compound & case & method & remark & result \\
\hline
a-InGaZnO4 (low density, 4.75 g/cc) & O atom (neighbours Zn at 1.83 Å (which has 3 O), In at 2.15 Å (6 O), In at 2.20 Å (6 O)), quenched, defect-free, sample ID 8 & HSE06 ΔSCF on r²SCAN geometries & not checked against measurements; a learned potential made the glass & O 1s core-level binding energy shift relative to the O average in the defect-free film -0.91 eV \\
a-SiO2 terminated by OH at an areal density of 4.1 nm⁻² & band of the O-H stretch of hydrogen-bonded OH bonded to Si (one mode per cell) at the reacting site after the step O-H* + O-SiCl3* → (O)2SiCl2* + HCl (earlier: SiCl4 binds at O-H and loses Cl as HCl), cell area 1.5 nm² & r²SCAN+rVV10 & not checked against measurements; one small patch, and a learned potential made the glass; the product may have lower forms & infrared intensity per cell for polarization perpendicular to the surface 4.5 km/mol \\
monoclinic HfO2(-111) hydroxylated to 2.3 bridged and 2.3 terminal OH groups/nm² & F atom (bonded to C, and to Hf of the surface) of intact adsorbed hexafluorobutadiene, adsorbate coverage of 0.76 per nm² & HSE06 ΔSCF on r²SCAN+rVV10 geometries & not checked against measurements; a bond of the surface opens & shift in fluorine 1s binding energy from that of fluorine bonded to carbon at a distance of 1.31 Å in C4F6 vapour -1.29 eV \\
H-terminated Si(110) (one H per top-layer Si atom) & reaction Si-H* + SiHCl3 → Si-Cl* + SiH2Cl2, 1.25 nm² supercell & ωB97M-V//r²SCAN+rVV10 & not checked against measurements & adsorbed-product state energy with respect to the isolated reactants -0.34 eV; ΔE_r for non-interacting reactants going to non-interacting products 0.00 eV; product desorption energy 0.34 eV \\
Mo(CO)6 on Mo(110) & - & RPBE//rev-vdW-DF2 & the same calculation in rev-vdW-DF2 missed its lab check on binding energies & ΔG of adsorption at 200 °C and a pressure of 10 Pa, harmonic adsorbate model -0.62 eV; ΔG of adsorption at 300 °C and a pressure of 10 Pa, harmonic adsorbate model -0.30 eV; ΔG of adsorption at 400 °C and a pressure of 10 Pa, harmonic adsorbate model 0.02 eV \\